MACE-MPA-0 (machine-learned potential) run on ZrPdGe (P6̄2m) finished: minimum optical phonon frequency ω_min at the Γ point (imaginary modes negative) = 86.78 1/cm
DFT-LDA run on Mg2Si (Fm-3m), +2.4% uniaxial strain along [001], other dimensions held finished: minimum optical phonon frequency ω_min at the Γ point (imaginary modes negative) = 253.1 1/cm